Computed values

HSE06+D3 gives ordered Cd0.5Zn0.5Te (space group I-42d) a calculated band gap of 2.0 eV.
GGA-PBEsol predicts that Sr2Zr11CdAl2Bi2 (space group I4/mmm) has a cell volume per atom of 24 A^3/atom.
r2SCAN+rVV10 predicts that GdIn16CrAs6Se36 (space group P1) has an E_f of -0.6 eV per atom.
r²SCAN gives the Sc2Zr2Mn3Fe3Ru2(0001) surface (space group P-6m2) a surface formation energy of 2.4 J/m².